formula, space group, case, functional, remark, result
Cu₂CoI₄, No. 42, -, TPSS, -, largest atomic spin magnetic moment 2.264 μB
Mn₂GeBr₆, No. 163, -, PBEsol+SOC, -, largest atomic spin magnetic moment 4.398 μB; maximum absolute local orbital moment 0.012 μB
RbFeO6I, P312, -, DFT (r2SCAN), -, largest atomic spin magnetic moment 1.817 μB
Ca2CuF8, C2/m, -, DFT-PBEsol, -, largest atomic spin magnetic moment 0.495 μB
Ba₃IrO₆, No. 12, "+2.4% biaxial strain in the (010) plane, other dimensions held", mBEEF, -, largest atomic spin magnetic moment 1.583 μB
C30H15IN9, P1, at 2 GPa, DFT (LDA), -, largest atomic spin magnetic moment 0.000 μB
La3FeO6, Cmc21, spins ferromagnetic, DFT-PBEsol, -, largest atomic spin magnetic moment 3.740 μB
Cs₂ReF₆, No. 164, -0.75% biaxial strain in the (0001) plane, OFR2, -, largest atomic spin magnetic moment 2.505 μB
O, P42/mnm, at 4 GPa, r2SCAN+D3(BJ)+SOC, -, largest atomic spin magnetic moment 0.831 μB; maximum absolute local orbital moment 0.001 μB
Na2VS2F, C2/m, +1.12% shear strain between [010] and [100], DFT-PBEsol, doubtful: the result may have an error that comes from the set-up or the analysis, largest atomic spin magnetic moment 1.415 μB
Mg2Mn2S3Se, Cm, +1% uniaxial strain along [001], TASK, -, largest atomic spin magnetic moment 4.509 μB
FePd₄, No. 87, spins 120° spiral, AM05, -, largest atomic spin magnetic moment 3.193 μB; relative energy ΔE (FM start = 0) 63.55 meV per Fe atom